Computed values

Crystal, Symmetry, System, lab value, Functional, Remark, Result
GaAl2N3, -, "(010) surface slab, approx. thickness: 14 Å, orientation: {110} (parent cubic basis), substitution: Sc for outermost Al", -, GGA-PBEsol, -, avg. NN distance rNN 1.916 Å; thickness between the outermost atoms 12.89 Å; distance from a substituent to the closest unsubstituted atom of the slab 1.985 Å
monoclinic Ta2TiC3, C2/m, "(100) face, 6.6-Å-thick slab", -, PET-OMat-S (machine-learned potential), -, surface energy per unit area 1.48 J/m^2
orthorhombic Ga3PBi2, Imm2, "(100) face, 8.5-Å-thick slab", -, GGA-PBE, -, conduction band minimum below the vacuum level 3.80 eV
tetragonal Ba2SrCaNb4O12, I4/mmm, -, -, MACE-MPA-0 (machine-learned potential), -, heat of formation -2.89 eV/atom
monoclinic WCrB8, C2/m, "C atom occupying a B lattice site (site 2 of 4), x_C = 12.5%", -, DFT-LDA, -, DOS near EF (about ±0.4 eV) 0.197 states/eV per atom
low quartz (silicon(IV) oxide), -, "(0001) face, 5.5-Å-thick slab", SiO2 (amorphous): ionisation energy 9.4 eV, HSE06@PBE, -, ionisation energy 9.67 eV
monoclinic digallium trisulfide, -, "(010) face, 6.6-Å-thick slab", -, GGA-PBE, -, ionisation energy 6.11 eV
orthorhombic Ti2TaAl3, Pmmm, "(110) face, 4.6-Å-thick slab", -, RPBE, -, WF 4.14 eV
1T-HfSe2, P-3m1, "sheet, 2 layers", -, r2SCAN+rVV10, -, conduction band minimum below the vacuum level 5.06 eV
trigonal WSiC2, P3m1, "(11-20) face, 4.7-Å-thick slab", -, PET-OMat-S (machine-learned potential), -, surface energy per unit area 1.88 J/m^2
rhombohedral CsRbI2, R-3m, -, -, PBE+D4, -, me* 0.35 m_0
orthorhombic HfSn2GeO8, Immm, "In atom occupying a Sn lattice site, substituted fraction x = 1/4", -, MS2, -, calculated largest Eg near the Fermi energy 1.896 eV; calculated gap between the highest occupied and lowest unoccupied levels 0.000 eV
monoclinic TiVP2Te6, C2, "Se atom occupying a P lattice site, x_Se = 16.7%", -, DFT-LDA, -, DOS near EF (about ±0.4 eV) 0.662 states/eV per atom; spin polarisation near the Fermi level 29.18 %; total magnetic moment per cell 5.509 Bohr magnetons; largest single-site spin moment (m_max) 1.777 Bohr magnetons
tetragonal BeCdSn2P4, I-4, -, -, r2SCAN+D3(BJ), doubtful, mean electronic dielectric constant ε∞ 10.29; static refractive index n(0) averaged over directions 3.207
trigonal SnGe2SeTe2, P3m1, "(11-20) face, 4.1-Å-thick slab", -, GGA-PBE, doubtful: it includes the strain energy of another functional's geometry, surface energy per unit area 0.14 J/m^2
trigonal Hg3S2Te, P3m1, "(11-20) face, 8.8-Å-thick slab", -, GGA-PBEsol, doubtful: it includes the strain energy of another functional's geometry, surface energy per unit area 0.21 J/m^2